Q: What does DFT (r2SCAN) give for BiSCl (Pnma)?
A: The hole effective mass in the heaviest direction is 1.54 m_e, the separation ΔE between the top valence band and the next lower band at the hole band edge is 0.33 eV, the minimum interband spacing to the next-higher band over near-edge electron states is 0.80 eV, the smallest separation ΔE_min to the next band for near-edge hole states is 0.05 eV and the limited DOS mass of electrons calculated with r2SCAN is 0.36 m_e.

Q: What does DFT (r2SCAN) give for the sodium lithium zinc sulfide NaLiZnS2 (P3m1)?
A: The hole effective mass in the heaviest direction is 6.62 m_e, the separation ΔE between the top valence band and the next lower band at the hole band edge is 0.00 eV, the smallest direct gap between the first and second conduction bands near the band edge is 3.00 eV, the smallest separation ΔE_min to the next band for near-edge hole states is 0.00 eV, the splitting between the spin-up and spin-down conduction band minima is 0.00 eV and the splitting between the spin-up and spin-down valence band maxima is 0.00 eV.

Q: What does DFT (r2SCAN) give for the barium manganese antimonide BaMn2Sb2 (P-3m1)?
A: The hole effective mass in the heaviest direction is 1.45 m_e, the separation ΔE between the top valence band and the next lower band at the hole band edge is 0.00 eV, the minimum interband spacing to the next-higher band over near-edge electron states is 0.89 eV and the smallest separation ΔE_min to the next band for near-edge hole states is 0.00 eV.

Q: What does r²SCAN+rVV10 give for Sr3GaN3 (P63/m)?
A: The hole effective mass in the heaviest direction is 11.75 m_e, the separation ΔE between the top valence band and the next lower band at the hole band edge is 0.11 eV, the minimum interband spacing to the next-higher band over near-edge electron states is 1.34 eV, the smallest separation ΔE_min to the next band for near-edge hole states is 0.00 eV and the limited conduction-band density-of-states mass is 0.25 m_e.

Q: What does DFT (r2SCAN) give for Cs2TlAsO3 (R3m)?
A: The hole effective mass in the heaviest direction is 0.53 m_e, the hole density-of-states effective mass is 0.48 m_e, the separation ΔE between the top valence band and the next lower band at the hole band edge is 1.59 eV and the smallest separation ΔE_min to the next band for near-edge hole states is 1.49 eV.

Task: estimate the r²SCAN+rVV10 result for ScI3 (scandium triiodide) (P63/mmc).
Answer: hole effective mass in the heaviest direction 7.38 m_e, separation ΔE between the top valence band and the next lower band at the hole band edge 0.81 eV, minimum interband spacing to the next-higher band over near-edge electron states 0.07 eV and smallest separation ΔE_min to the next band for near-edge hole states 0.18 eV

Task: estimate the DFT (r2SCAN) result for InBr (indium(I) bromide) (Fm-3m).
Answer: hole effective mass in the heaviest direction 0.30 m_e, separation ΔE between the top valence band and the next lower band at the hole band edge 2.82 eV, minimum interband spacing to the next-higher band over near-edge electron states 1.95 eV and smallest separation ΔE_min to the next band for near-edge hole states 2.72 eV

Q: What does r²SCAN+rVV10 give for TlBiS2 (thallium bismuth sulfide) (R-3m)?
A: The hole effective mass in the heaviest direction is 0.33 m_e, the separation ΔE between the top valence band and the next lower band at the hole band edge is 1.79 eV, the minimum interband spacing to the next-higher band over near-edge electron states is 1.35 eV and the smallest separation ΔE_min to the next band for near-edge hole states is 1.68 eV.